{"formula": "FeBr₂", "case": "atomically thin sheet, bilayer, parallel stacking, Br over Br", "xc": "rev-vdW-DF2", "lattice constant a [Å]": 3.666, "mean distance to the nearest neighbour [Å]": 2.601, "height between the outermost atoms [Å]": 9.800, "spacing of the two layers' centres [Å]": 6.775}